First-principles data

LaB₂C₂ (space group P4/mbm) / DFT-r2SCAN / La 5d PDOS at EF (states/eV/La atom): 0.47 / La 4f PDOS at EF (states/eV/La atom): 0.081 / B 2p PDOS at EF (states/eV/B atom): 0.088 / C 2p PDOS at EF (states/eV/C atom): 0.049
Fe2Pt9Ag (space group P4/mmm) / DFT-r2SCAN / Fe 3d PDOS at EF (states/eV/Fe atom): 0.37 / Pt 5d PDOS at EF (states/eV/Pt atom): 0.74 / Ag 4d PDOS at EF (states/eV/Ag atom): 0.17
Al₃ZnSc₆ (space group P2₁/m) / DFT-r2SCAN / Sc 3d PDOS at EF (states/eV/Sc atom): 0.99 / Zn 3d PDOS at EF (states/eV/Zn atom): 0.023 / Al 3p PDOS at EF (states/eV/Al atom): 0.27
AuCa₂Sb (space group Amm2) / r²SCAN+rVV10 / Ca 3d PDOS at EF (states/eV/Ca atom): 0.24 / Au 5d PDOS at EF (states/eV/Au atom): 0.020 / Sb 5s PDOS at EF (states/eV/Sb atom): 0.003 / Sb 5p PDOS at EF (states/eV/Sb atom): 0.27
Pt₃Mg₂Ba (space group P6/mmm) / DFT-r2SCAN / Ba 5d PDOS at EF (states/eV/Ba atom): 0.49 / Pt 5d PDOS at EF (states/eV/Pt atom): 0.21
Cu₁₀YBa (space group Pmmm) / DFT-r2SCAN / Ba 5d PDOS at EF (states/eV/Ba atom): 0.63 / Y 4d PDOS at EF (states/eV/Y atom): 1.08 / Cu 3d PDOS at EF (states/eV/Cu atom): 0.12
In7Ga2Bi2 (space group C2/m) / DFT-r2SCAN / In 5s PDOS at EF (states/eV/In atom): 0.11 / In 5p PDOS at EF (states/eV/In atom): 0.27 / Ga 4s PDOS at EF (states/eV/Ga atom): 0.13 / Ga 4p PDOS at EF (states/eV/Ga atom): 0.26 / Bi 6s PDOS at EF (states/eV/Bi atom): 0.036 / Bi 6p PDOS at EF (states/eV/Bi atom): 0.48
C45H27EuO6 (space group P1) / r²SCAN+rVV10 / Eu 5d PDOS at EF (states/eV/Eu atom): 0.025 / Eu 4f PDOS at EF (states/eV/Eu atom): 4.05 / H 1s PDOS at EF (states/eV/H atom): 0.00 / C 2p PDOS at EF (states/eV/C atom): 0.13 / O 2p PDOS at EF (states/eV/O atom): 0.078
Sn₄Ag₃MgLa₂ (space group P4̄m2) / DFT-r2SCAN / La 5d PDOS at EF (states/eV/La atom): 0.57 / La 4f PDOS at EF (states/eV/La atom): 0.087 / Ag 4d PDOS at EF (states/eV/Ag atom): 0.069 / Sn 5s PDOS at EF (states/eV/Sn atom): 0.046 / Sn 5p PDOS at EF (states/eV/Sn atom): 0.33
AuPdCa₃ (space group P2₁/c) / DFT-r2SCAN / Ca 3d PDOS at EF (states/eV/Ca atom): 0.45 / Pd 4d PDOS at EF (states/eV/Pd atom): 0.078 / Au 5d PDOS at EF (states/eV/Au atom): 0.031
Al₄Pt₃PdBa₂ (space group P4̄m2) / DFT-r2SCAN / Ba 5d PDOS at EF (states/eV/Ba atom): 0.55 / Pd 4d PDOS at EF (states/eV/Pd atom): 0.20 / Pt 5d PDOS at EF (states/eV/Pt atom): 0.28 / Al 3p PDOS at EF (states/eV/Al atom): 0.57
Ag13In5 (space group Pm) / DFT-r2SCAN / Ag 4d PDOS at EF (states/eV/Ag atom): 0.040 / In 5s PDOS at EF (states/eV/In atom): 0.078 / In 5p PDOS at EF (states/eV/In atom): 0.40
ZnNi₆La₁₂ (space group Im3̄) / DFT-r2SCAN / La 5d PDOS at EF (states/eV/La atom): 0.96 / La 4f PDOS at EF (states/eV/La atom): 0.096 / Ni 3d PDOS at EF (states/eV/Ni atom): 0.24 / Zn 3d PDOS at EF (states/eV/Zn atom): 0.010
NaAg2TcBr8 (space group P2/m) / r²SCAN+rVV10 / Ag 4d PDOS at EF (states/eV/Ag atom): 0.44 / Tc 4d PDOS at EF (states/eV/Tc atom): 0.089 / Br 4p PDOS at EF (states/eV/Br atom): 0.26
Ba6Al5N (space group R-3c) / DFT-r2SCAN / Ba 5d PDOS at EF (states/eV/Ba atom): 0.60 / Al 3p PDOS at EF (states/eV/Al atom): 0.42 / N 2p PDOS at EF (states/eV/N atom): 0.079
Zn₄Rh₅V (space group P4/mmm) / DFT-r2SCAN / V 3d PDOS at EF (states/eV/V atom): 1.51 / Rh 4d PDOS at EF (states/eV/Rh atom): 0.61 / Zn 3d PDOS at EF (states/eV/Zn atom): 0.017
BaCaPt2Sn4 (space group Amm2) / DFT-r2SCAN / Ba 5d PDOS at EF (states/eV/Ba atom): 0.33 / Ca 3d PDOS at EF (states/eV/Ca atom): 0.23 / Pt 5d PDOS at EF (states/eV/Pt atom): 0.19 / Sn 5s PDOS at EF (states/eV/Sn atom): 0.056 / Sn 5p PDOS at EF (states/eV/Sn atom): 0.33
Ba2Pt8P (space group Amm2) / DFT-r2SCAN / Ba 5d PDOS at EF (states/eV/Ba atom): 0.12 / Pt 5d PDOS at EF (states/eV/Pt atom): 0.38 / P 3p PDOS at EF (states/eV/P atom): 0.21
In₂Pd₂Sr (space group I4/mmm) / DFT-r2SCAN / Sr 4d PDOS at EF (states/eV/Sr atom): 0.36 / Pd 4d PDOS at EF (states/eV/Pd atom): 0.19 / In 5s PDOS at EF (states/eV/In atom): 0.052 / In 5p PDOS at EF (states/eV/In atom): 0.53
TiCrGaC (space group P63mc) / DFT-r2SCAN / Ti 3d PDOS at EF (states/eV/Ti atom): 0.51 / Cr 3d PDOS at EF (states/eV/Cr atom): 0.66 / Ga 4s PDOS at EF (states/eV/Ga atom): 0.010 / Ga 4p PDOS at EF (states/eV/Ga atom): 0.11 / C 2p PDOS at EF (states/eV/C atom): 0.053
Cd₂Au₄Ce (space group I4/mmm) / DFT-r2SCAN / Ce 5d PDOS at EF (states/eV/Ce atom): 0.90 / Ce 4f PDOS at EF (states/eV/Ce atom): 0.51 / Au 5d PDOS at EF (states/eV/Au atom): 0.053 / Cd 4d PDOS at EF (states/eV/Cd atom): 0.006
ErRh3Si2 (space group P6/mmm) / DFT-r2SCAN / Er 5d PDOS at EF (states/eV/Er atom): 0.27 / Rh 4d PDOS at EF (states/eV/Rh atom): 0.20 / Si 3p PDOS at EF (states/eV/Si atom): 0.20
RuBa₃O₇ (space group P4/mbm) / DFT-r2SCAN / Ba 5d PDOS at EF (states/eV/Ba atom): 0.033 / Ru 4d PDOS at EF (states/eV/Ru atom): 0.26 / O 2p PDOS at EF (states/eV/O atom): 0.21
Ir₂Y₃Si₂ (space group Cmcm) / DFT-r2SCAN / Y 4d PDOS at EF (states/eV/Y atom): 0.57 / Ir 5d PDOS at EF (states/eV/Ir atom): 0.27 / Si 3p PDOS at EF (states/eV/Si atom): 0.23
Al₂NiTa₃N (space group Fd3̄m) / DFT-r2SCAN / Ta 5d PDOS at EF (states/eV/Ta atom): 0.60 / Ni 3d PDOS at EF (states/eV/Ni atom): 0.63 / Al 3p PDOS at EF (states/eV/Al atom): 0.11 / N 2p PDOS at EF (states/eV/N atom): 0.15
rock-salt YAs (space group Fm3̄m) / DFT-r2SCAN / Y 4d PDOS at EF (states/eV/Y atom): 0.080 / As 4s PDOS at EF (states/eV/As atom): 0.00 / As 4p PDOS at EF (states/eV/As atom): 0.068
BaMg3In2 (space group P63/mmc) / DFT-r2SCAN / Ba 5d PDOS at EF (states/eV/Ba atom): 0.69 / In 5s PDOS at EF (states/eV/In atom): 0.034 / In 5p PDOS at EF (states/eV/In atom): 0.83
Pd3Ag2Sn (space group Cmmm) / DFT-r2SCAN / Pd 4d PDOS at EF (states/eV/Pd atom): 0.17 / Ag 4d PDOS at EF (states/eV/Ag atom): 0.050 / Sn 5s PDOS at EF (states/eV/Sn atom): 0.10 / Sn 5p PDOS at EF (states/eV/Sn atom): 0.37
Ca3AuGa2 (space group Cmmm) / DFT-r2SCAN / Ca 3d PDOS at EF (states/eV/Ca atom): 0.38 / Au 5d PDOS at EF (states/eV/Au atom): 0.041 / Ga 4s PDOS at EF (states/eV/Ga atom): 0.049 / Ga 4p PDOS at EF (states/eV/Ga atom): 0.55
ZnCu₃F₇ (space group R3m) / r²SCAN+U / Cu 3d PDOS at EF (states/eV/Cu atom): 1.05 / Zn 3d PDOS at EF (states/eV/Zn atom): 0.007 / F 2p PDOS at EF (states/eV/F atom): 0.066
Co₄NbTa (space group F4̄3m) / DFT-r2SCAN / Ta 5d PDOS at EF (states/eV/Ta atom): 0.65 / Nb 4d PDOS at EF (states/eV/Nb atom): 0.69 / Co 3d PDOS at EF (states/eV/Co atom): 0.52
CuSc₂Si (space group P2₁/m) / DFT-r2SCAN / Sc 3d PDOS at EF (states/eV/Sc atom): 0.93 / Cu 3d PDOS at EF (states/eV/Cu atom): 0.094 / Si 3p PDOS at EF (states/eV/Si atom): 0.10